Calculated properties

| Crystal | Symmetry | System | Functional | Remark | Result |
|---|---|---|---|---|---|
| CrGe₂La₆S₁₄ | P1, No. 1 | evaluated at temperature T = 300 K | r2SCAN | - | lattice thermal conductivity along the a axis 1.6 W/(m K); κL,b 1.4 W/(m K); κL,c 1.4 W/(m K) |
| P₁₀Zn₇ | Fdd2, No. 43 | - | r2SCAN | - | volume per atom 18.0 Å³ per atom |
| Ba3TeO6 | P21/c | - | r2SCAN | - | frequency ω of the strongest infrared-active mode 376 1/cm; IR intensity of the most intense mode 834 km/mol; total infrared intensity 6956 km/mol; highest polar LO phonon frequency 682 1/cm |
| TaFeP | Pnma | - | HSE06 + spin-orbit coupling | - | c-axis electrical conductivity per relaxation time σ/τ of the undoped material at room temperature 90 ×10¹⁸ per Ω m s; c-axis electrical conductivity per relaxation time σ/τ of the undoped material at 600 K 90 ×10¹⁸ per Ω m s; c-axis electrical conductivity per relaxation time σ/τ of the undoped material at 900 K 91 ×10¹⁸ per Ω m s |
| orthorhombic calcium metatantalate | - | p-type conduction | HSE06 + spin-orbit coupling | The holes are so heavy that they may hop rather than move in bands, which the calculation assumes | 300 K Seebeck coefficient when doped to 1e+18 carriers per cubic centimeter 744 μV K⁻¹; 300 K Seebeck coefficient when doped to 1e+19 carriers per cubic centimeter 546 μV K⁻¹; 300 K Seebeck coefficient when doped to 1e+20 carriers per cubic centimeter 350 μV K⁻¹; 300 K Seebeck coefficient when doped to 1e+21 carriers per cubic centimeter 165 μV K⁻¹ |
| EuO₂Rb | R-3m, No. 166 | - | PBEsol+U | - | frequency ω of the strongest infrared-active mode 225 1/cm; IR intensity of the most intense mode 2068 km/mol; total infrared intensity 2666 km/mol; highest polar LO phonon frequency 481 1/cm |
| ErAu3Al7 | R-3c | - | r2SCAN | - | vibrational contribution to the free energy at 50 K 37 meV atom⁻¹; vibrational contribution to the free energy at 100 K 34 meV atom⁻¹; vibrational contribution to the free energy at 200 K 17 meV atom⁻¹; vibrational contribution to the free energy at 298 K -10 meV atom⁻¹; vibrational contribution to the free energy at 600 K -134 meV atom⁻¹; vibrational contribution to the free energy at 1000 K -358 meV atom⁻¹ |
| As₂Ge₂Te₅ | P-3m1, No. 164 | p-type conduction | HSE06 + spin-orbit coupling | - | 600 K Seebeck coefficient when doped to 1e+18 carriers per cubic centimeter 126 μV K⁻¹; 600 K Seebeck coefficient when doped to 1e+19 carriers per cubic centimeter 394 μV K⁻¹; 600 K Seebeck coefficient when doped to 1e+20 carriers per cubic centimeter 241 μV K⁻¹; 600 K Seebeck coefficient when doped to 1e+21 carriers per cubic centimeter 73 μV K⁻¹ |